AlVC2 (space group P63mc), neutral C vacancy (next to 3 Al and 1 V), 32-atom cell by optB88-vdW (remark: doubtful) → net spin magnetization integrated over the cell 0.468 μ_B, highest spin magnetic moment among all atomic sites 0.188 μ_B